Simulation summary

gaseous Hf(NMe2)2(OH)2, name: bis(dimethylamido)dihydroxohafnium by ωB97M-V//ωB97X-D3(BJ) => N 2p component of the MO emptied upon vertical ionization 74 %, H 1s component of the MO emptied upon vertical ionization 18 %, root-mean-square orbital radius r_rms of the electron removed by vertical ionization 2.3 angstrom
the reaction NH* → H* + N* on Al/Sc-terminated Al3Sc(111) by r2SCAN+rVV10//rev-vdW-DF2 (remark: not checked against measurements) => reaction energy for separately adsorbed reactants and products 0.48 eV
the gas-phase dissociative ionization e⁻ + LaMeCl2 → LaCl2⁺ + CH3 + 2 e⁻ by CCSD(T)//ωB97X-D3(BJ) (remark: not checked against measurements) => thermochemical threshold at 0 K 8.70 eV
Pd single atom + V_S(top) in free-standing 1H-NbS₂ monolayer by rev-vdW-DF2 (remark: not checked against measurements; from below, a trap on the path costs more to leave) => permeation barrier through the sheet from the upper side, relative to the adsorption site where the atom lands 1.94 eV, Eb(bottom→top) through the sheet, referenced to the landing site 1.55 eV
Si in Fd-3m, cleavage fracture on a (111) plane decorated with Ti_Si substitutional defects, 1.95 Ti per nm² or 1 per 4 primitive cells of the plane, neutral cell, cut between atomic planes 2.36 Å apart by DFT (r2SCAN) (remark: on a k-mesh that may miss the band edges) => calculated band gap at large rigid separation 0.00 eV
gas-phase dissociation GaH(NEtMe) → GaH + NEtMe by ωB97M-V//ωB97X-D3(BJ) (remark: not checked against measurements) => bond dissociation energy at 0 K 1.51 eV
free-standing (001)-oriented anatase TiO₂ film (I41/amd, 6 cation layers thick), 2×2 cell, with 1 H2O taken up on each face per 57 Å² cell by one-shot HSE06 on r2SCAN+rVV10 orbitals and geometries (remark: not checked against measurements; sensitive to the arrangement of H; the k-mesh can miss a band edge) => two-surface average ionization energy (IE) 7.68 eV
InGaZnO4 (R3m) with Sb on 11.1% of the In sites (1.4×10²¹ cm⁻³), crystal with Ga and Zn in separate layers, periodic array of neutral dopants, at the undoped r2SCAN lattice, no spin-orbit coupling by TASK on r2SCAN geometries (remark: not checked against measurements) => calculated mean energy of the in-gap impurity band above the valence band maximum 1.75 eV, calculated E_min − E_VBM for the impurity band in the gap 1.45 eV, calculated upper edge of the in-gap impurity band relative to the VBM 1.82 eV, proportion of in-gap impurity band states occupied by electrons 100 %, weight of the in-gap impurity states on the Sb site 32 %, contribution of the atoms neighboring Sb to the in-gap impurity band 55 %
solid Ti(C8H14NO2)2(OiPr)2 (C8H14NO2 has SMILES CCN(CC)C(=O)C=C(C)[O-]), molecular crystal, space group P21/c, 4 formula units per primitive cell, hypothetical packing copied from the Zr analogue by PBE0-D4//rev-vdW-DF2 (remark: the same calculation in rev-vdW-DF2 missed its lab check on differences between like compounds) => static sublimation energy without vibrational contributions 143.1 kJ mol⁻¹, enthalpy of sublimation at 298 K, estimated as the static sublimation energy minus 2RT 138.2 kJ mol⁻¹, van der Waals (D4) contribution to the static-lattice sublimation energy 160.2 kJ mol⁻¹
wurtzite GaN in P6₃mc, phosphorus–hydrogen defect pair (P_N–Hᵢ), charge +1, atom: P with 4 Ga at 2.18 to 2.25 Å, part of the defect by PBEsol ΔSCF on r2SCAN geometries (remark: such values missed their lab check, which had only other elements) => ΔEB(P 2p) relative to P_Ga (q = +2) -5.01 eV
4H-SiC in P6₃mc, yttrium dopant on a carbon site, 4H polytype, quasi-cubic (k) C site, charge +3, Y relaxed off the site, like an interstitial beside a vacancy, no free-carrier scattering, averaged over directions by HSE06 (partly with r2SCAN force constants) + T-matrix and Boltzmann transport (remark: the same calculation in r2SCAN missed its lab check on dopants that give free carriers; the defect's scattering is probably a little low; from a small supercell, whose images affect the defect strongly) => kL (300 K, defect conc. 1e17 cm⁻³) 465 W/(m·K), lattice component of the thermal conductivity at 300 K with 1 × 10¹⁸ defects per cm³ 425 W/(m·K), phonon contribution to the thermal conductivity at 300 K with 1 × 10¹⁹ defects per cm³ 291 W/(m·K), κL at 300 K with 1 × 10²⁰ defects/cm³ 131 W/(m·K)
Mo(NtBu)2(NMe2)2 adsorbed on β-Si3N4(0001) with 6.0 NH2 and 6.0 NH per nm², coverage 0.67 per nm², intact by HSE06-D3//r2SCAN+rVV10 (remark: not checked against measurements) => energy of adsorption, negative when adsorption is favorable -0.89 eV
single Al atom on free-standing ML 1H-NbS₂ with one empty S column by r2SCAN+rVV10 on rev-vdW-DF2 geometries (remark: not checked against measurements; noisy, as this method makes the sheet falsely magnetic) => cross-layer diffusion barrier starting at the landing site 1.94 eV
Cu at the symmetric [1-210] tilt grain boundary with (10-12) boundary plane in hcp Ru, one solute atom per 0.69 nm² by DFT (r2SCAN) (remark: only its sign was checked against measurements) => free-surface minus interface segregation energy per solute atom (Rice-Wang, negative = embrittling), with the solute at its as-cleaved surface site -0.22 eV, solute-induced change in work of separation, without solute migration to a more stable surface site -0.05 J/m^2
CoCp2 adsorbed on hydroxylated monoclinic HfO2(-111), with 2.3 terminal OH, 2.3 bridging OH and 2.3 H2O per nm², coverage 0.76 per nm², intact by RPBE-D3//r2SCAN+rVV10 (remark: not checked against measurements) => energy of adsorption, negative when adsorption is favorable -0.69 eV
amorphous In-Ga-Zn-O (In:Ga:Zn = 5:1:3), O atom (bonded to 2 In and 1 Ga; 3.22 Å from the defect) at an O vacancy (charge +2; the missing O was bonded to 3 In and 1 Zn; nearest metals In at 2.3 Å, In at 2.7 Å, Zn at 2.7 Å, In at 2.8 Å and In at 3.4 Å) by DFT (r2SCAN) (remark: such values missed their lab check; a learned potential made the glass; includes a lasting rearrangement of the glass) => oxygen-17 quadrupolar coupling C_Q 5.12 MHz, EFG asymmetry parameter η 0.25
amorphous InGaZnO4 with 6.9 OH per nm², C atom (in C5HF6O2; bonded to H and 2 C) of reacted hexafluoroacetylacetone (enol) (split into C5HF6O2 (on Ga) and H (on O)), coverage 0.86 per nm² by r2SCAN on r2SCAN+rVV10 geometries (remark: one small patch, and a learned potential made the glass; the surface is metastable, as it has a lower form; other products may be lower) => Bader charge on C in the ground state 0.10 e
Zr-alloyed anatase TiO₂ with 2 Zr on the Ti sublattice per 8 formula units, one quasi-random cell, stress-free, space group P-1, the ideal anatase cell's axes a ≤ b by DFT-PBEsol (remark: not checked against measurements) => length of lattice vector a 3.823 angstrom, unit-cell dimension b 3.825 angstrom, c 9.876 angstrom, formula-unit volume 36.10 Å³, greatest deviation of any interaxial angle from 90° 0.2 degrees
reaction ring-C6* → chain-C6* on Si-terminated tetragonal WSi2(112), chain-C6: a chain of bare carbon atoms, ring-C6: a ring of bare carbon atoms by harmonic transition-state theory on optB88-vdW//rev-vdW-DF2 (remark: the same calculation in rev-vdW-DF2 missed its lab check on barriers; the surface itself rearranges; a pose that displaces a surface atom is lower) => log10(kf/s⁻¹) at 200 °C 1.8, log10(kf/s⁻¹) at 300 °C 3.9, log10(kf/s⁻¹) at 400 °C 5.4
Y,Ti-codoped t-Hf₀.₅Zr₀.₅O₂ (P42/nmc) with 6.25% Y and 3.12% Ti on the cation sublattice and 1.56% of O sites vacant for charge compensation, stress-free, one quasi-random Zr15Hf14Y2TiO63 cell by DFT (LDA) (remark: not checked against measurements) => calculated band gap Eg (counting any defect levels) 3.56 eV
dissociative attachment process e + VBr₂ → Br⁻ + VBr in the gas phase by PBE0-D3(BJ)//ωB97X-D3(BJ) (remark: not checked against measurements) => thermochemical threshold at 0 K 0.79 eV
wurtzite ZnO, copper–vacancy defect pair (Cu_Zn–V_Zn), charge +1, spin 2, about C1 symmetry by PBEsol on HSE06 geometries (remark: the ground state is unsure; sensitive to the k-mesh) => total net spin on copper atoms 0.81 electrons, total net spin on oxygen atoms 2.81 electrons, total net spin on zinc atoms 0.38 electrons
the aqueous conversion of [Cu(CN)(H2O)3] (roughly tetrahedral, singlet, ligand bound by 1 C) to [Cu(CN)(H2O)] (linear, singlet, ligand bound by 1 C), balanced by liquid water; ligand, in any protonation state: cyanide by r2SCAN-D4/SMD//B3LYP-D4 with no outer waters (remark: not checked against measurements) => ΔG° at 25 °C 3.0 kJ mol⁻¹
GaEt3 adsorbed on a free monolayer of WSe2, coverage 0.66 per nm², intact by RPBE-D3//r2SCAN+rVV10 (remark: not checked against measurements) => energy of adsorption, negative when adsorption is favorable -0.86 eV